Simulation summary

Ge9Pb (Imm2), uniaxial strain ε = -1.5% along [100] by LAK => calculated band gap E_g 0.00 eV
MoSi6W2 (C222), +3% (001) biaxial strain by LDA (VWN) => calculated band gap E_g 0.00 eV